Calculated properties

compound & symmetry & system & method & remark & energy of substitution [eV] \\
\hline
wadsleyite-type Zn$_2$SiO$_4$ & - & gallium on the silicon site, 1 in 4 & r2SCAN+rVV10 & - & 4.37 \\
La$_2$RhCo$_3$As$_4$ & C222, No. 21 & bismuth on the arsenic site (site 1 of 3), 1 in 12 & SevenNet-l3i5 (machine-learned potential) & - & 1.83 \\
Sr$_6$RhPt & P$\bar{3}$1c, No. 163 & aluminum on the platinum site, 1 in 4 & LDA & doubtful: it includes the strain energy of another functional's geometry & 2.40 \\
LaPtSi$_2$ & C2/c, No. 15 & gallium on the silicon site (3-fold site), 1 in 16 & PBEsol & - & 0.31 \\
Ba$_3$NbFe$_2$O$_9$ & P$\bar{3}$m1, No. 164 & rhodium on the iron site, 1 in 4 & PBEsol & - & 1.42 \\
Nb$_3$Te$_4$ & P6$_3$/m, No. 176 & cadmium on the niobium site, 1 in 18 & HSE06 & doubtful: it includes the strain energy of another functional's geometry & 1.78 \\
gray As & - & substitutional silicon, 1 in 54 & OFR2 & doubtful: it includes the strain energy of another functional's geometry & 0.03 \\
RhIr$_2$Te$_6$ & C2/m, No. 12 & bismuth on the iridium site, 1 in 12 & PBEsol & - & 1.97 \\
LiLa2AuO2Te2 & P-4m2 & S substituting for O (site 2 of 2), 1 in 8 & r2SCAN & doubtful & 3.67 \\
GaB4P4Sb & I-4 & Si substituting for P, 1 in 16 & MS1 & doubtful: it includes the strain energy of another functional's geometry & 1.87 \\
trigonal HfSnTe4 & P3m1 & Al-on-Sn substitution (AlSn), on 1 of 4 sublattice sites & rev-vdW-DF2 & - & -0.68 \\
Pd$_2$Ge & P31m, No. 157 & gallium on the palladium site (11-fold site), 1 in 18 & r2SCAN & - & 0.86 \\
Rb2NaTiF6 & Fm-3m & S substituting for F, 1 in 24 & PBEsol & - & 2.87 \\
AgBi2O3F & P21/m & Ca substituting for Ag, 1 in 4 & MACE-MPA-0 (machine-learned potential) & - & -4.41 \\
Pt3Al & P4/mbm & Zn substituting for Pt (site 2 of 3), 1 in 24 & MACE-MPA-0 (machine-learned potential) & - & -0.22 \\
Hg$_5$O$_4$Br$_2$ & Ibam, No. 72 & aluminum on the mercury site (site 1 of 3), 1 in 20 & LDA & doubtful: it includes the strain energy of another functional's geometry & -5.35 \\
Ba2MgGa7 & P-4m2 & Ag substituting for Mg, 1 in 4 & r2SCAN & - & 0.29 \\
YbAgBi & P6$_3$mc, No. 186 & lead on the bismuth site, 1 in 12 & HSE06 & doubtful: it includes the strain energy of another functional's geometry & 0.61 \\
Mg2CuInSe4 & Cm & Sn substituting for In, 1 in 6 & r2SCAN+D3(BJ) & doubtful: it includes the strain energy of another functional's geometry & 1.29 \\
LaRuFeSi$_2$ & I$\bar{4}$m2, No. 119 & yttrium on the lanthanum site, 1 in 5 & vdW-DF3-opt2 & doubtful: it includes the strain energy of another functional's geometry & -0.10 \\
BaCu$_2$O$_2$ & I4$_1$/amd, No. 141 & hafnium on the copper site, 1 in 12 & vdW-DF2 & doubtful: it includes the strain energy of another functional's geometry & -0.07 \\
AgIn5Te8 & P-42m & I substituting for Te (next to 1 Ag and 2 In), 1 in 16 & AM05 & doubtful: it includes the strain energy of another functional's geometry & 0.20 \\
AuCu2SbS4 & I-42m & Cd substituting for Au, 1 in 4 & r2SCAN & - & -1.22 \\
TiFeO$_4$ & I$\bar{4}$m2, No. 119 & cobalt on the iron site, 1 in 5 & HSE06 & - & 1.39 \\